FeTlS2 (space group C2/m, no. 12) was studied in r2SCAN+rVV10, where its formation enthalpy equals -0.56 eV atom⁻¹. Within DFT (PBE), TlSm (space group Cmcm, no. 63) is found to have a crystallographic density D_x of 9.65 g/cm3, a formation energy ΔE_cp relative to the most competing phases of 34 meV atom⁻¹ and a density of states at the Fermi energy of 1.02 per eV per atom.